DFT results

Within PET-MAD-S 1.6 (machine-learned potential), orthorhombic Cs2AuAs [Cmcm, No. 63] is found to have a lowest optical phonon at the zone centre (negative if imaginary) of 34.21 cm⁻¹.
rhombohedral CaFeBiHfO6 [R3, No. 146] was studied in PBEsol+SOC (remark: not the ground state; doubtful: it includes the strain energy of another functional's geometry), where its energy of mixing from CaBi2HfO6 and CaFe2HfO6 in the R3 structure equals 10.32 meV/atom.
Cd5S3Se2 [I-4m2] (+2% uniaxial strain along [001], other dimensions held) was studied in Stillinger-Weber (force field), where its energy relative to the unstrained cell equals 3.129 meV/atom and its uniaxial stress, positive in tension equals 1.915 GPa.
Within GGA-PBEsol, orthorhombic WCoPt [Imm2, No. 44] (+2% uniaxial deformation along [010]) is found to have a volume of 13.5 Å³/atom.